Computed values

- ordered LaPd2Sb0.5As1.5 (P-4m2): r2SCAN L* 73, colour parameter a* -1, CIELAB b* (+ yellow, − blue) 0.00, chroma C* 1
- TiW3 intermetallic (P4/mmm): r2SCAN Fermi-level density of states g(EF) in the presence of SOC 0.88 per eV per atom, cohesive energy with SOC 6.87 eV/atom
- copper nickel rhodium sulfide CuNiRhS4 (Imma): r2SCAN main component Vzz of the EFG tensor at Cu 0.93 ×10²¹ V/m², Cu-site field-gradient asymmetry parameter 0.92, absolute value of eQV_zz/h at the copper nucleus 4.96 MHz, Cu NQR frequency ν_NQR (highest line) 2.81 MHz, main component Vzz of the EFG tensor at Ni -2.64 ×10²¹ V/m², Ni-site field-gradient asymmetry parameter 0.31
- rubidium samarium yttrium telluride Rb2SmYTe4 (P2/m): r2SCAN+rVV10 (remark: 4f levels left out) computed electronic band gap 1.57 eV